DFT-HSE06 gives the neutral point defect V(W) (site 3 of 3) in W3HfN2 (P4mm) (24-atom supercell) a density of states within about 0.4 eV of the Fermi energy of 0.344 states/eV per atom.